[r²SCAN+rVV10] Bi3SbGa2Te9 (Cm, no. 8), 2D form, 2L (remark: doubtful): EA = 4.69 eV
[LDA] Cs2GeF2Cl4(100) surface (I4/mmm, no. 139), 7.0-Å-thick slab: EA = 3.49 eV
[HSE06] GeBi2S4 (R-3m, no. 166), 2D form, 2L: EA = 5.09 eV
[HSE12+SOC] IrKS2(11-20) surface (P-3m1, no. 164), 7.3-Å-thick slab: EA = 2.38 eV
[MS2] MoWSe2Te2 (Cm, no. 8), 2D form, 3L (remark: doubtful): EA = 3.90 eV
[r²SCAN+rVV10] CoCu2Br4(101) surface (I-42m, no. 121), 9.9-Å-thick slab: EA = 4.60 eV
[r²SCAN+D3(BJ)-ATM] ordered Cd0.75Hg0.25O(010) surface (Pmn2_1, no. 31), 12.7-Å-thick slab: EA = 5.61 eV
[PBEsol] KLuO2 (R-3m), (11-20) surface, 5.0 Å film: EA = 1.80 eV
[HSE12s] HoSF (P4/nmm), (100) surface, 3.7 Å film: EA = 2.74 eV
[HSE06] CsBH4, (001) film, about 14 Å thick (on the ordered crystal's own axes), with F for the outermost H: EA = 1.07 eV
[HSE06+D3(BJ)] Y2OBr2 (C2/m, no. 12), 2D form, 2L (remark: doubtful: this k-mesh is coarse for a metal): EA = 4.02 eV
[BLYP] Mg2TaN3 (C2/c), (110) surface, 14.9 Å film: EA = 2.14 eV
[HISS] ScInZnSe3 (Cmcm), (110) surface, 11.2 Å film: EA = 3.22 eV
[r2SCAN] ullmannite-type BiIrSe(001) surface, 9.4-Å-thick slab: EA = 4.57 eV
[optB88-vdW] silver tetrachloroaurate (AgAuCl4) (C2/c, no. 15), 2D form, 2L: EA = 6.05 eV
[LDA] Mn2PbI6 (C2/m, no. 12), 2D form, 1 monolayer: EA = 4.04 eV
[PBEsol] Co2NbScSb2(110) surface (Pmn2_1, no. 31), 11.3-Å-thick slab: EA = 3.84 eV
[SG4] Ga5P2AsSb2(100) surface (Imm2, no. 44), 8.1-Å-thick slab: EA = 3.98 eV
[PBEsol] IrSbS(010) surface (Pca2_1, no. 29), 18.1-Å-thick slab: EA = 4.55 eV
[HSE06] InScS3, neutral vacancy on the S sublattice (next to 1 In and 2 Sc) in a sheet, periodic cell with 20 atoms (remark: doubtful): EA = 4.14 eV
[r2SCAN] CoLaC2(010) surface (Cc, no. 9), 8.1-Å-thick slab: EA = 2.82 eV
[r2SCAN] BaC2 (C2/c), (010) surface, 4.7 Å film: EA = 1.12 eV
[LDA] ZrTeS4 (P2/m, no. 10), 2D form, 1 monolayer: EA = 5.01 eV
[LDA] Hg2Zn3Te5 (R3m), (11-20) surface, 8.8 Å film: EA = 4.01 eV
[PBEsol] Bi2AsS2(010) surface (C2/m, no. 12), 6.1-Å-thick slab: EA = 4.49 eV
[HSE06] CaO4Cl2, 2D form: EA = 1.08 eV
[HSE06] Cd5STe4 (Imm2), (100) surface, 6.7 Å film: EA = 3.56 eV
[LDA] Bi2Sb2S3Te3 (Pm), sheet, 1 layer: EA = 4.81 eV
[rVV10] PdSe6I2 (P-1, no. 2), 2D form, 4L: EA = 4.96 eV
[HISS] SrAgP (P63/mmc), (11-20) surface, 4.4 Å film: EA = 2.58 eV
[rVV10+SOC] BeBaPH(11-20) surface (P3m1, no. 156), 9.9-Å-thick slab: EA = 2.47 eV
[r2SCAN] Ga2In3As3Sb2(100) surface (Imm2, no. 44), 8.6-Å-thick slab: EA = 3.93 eV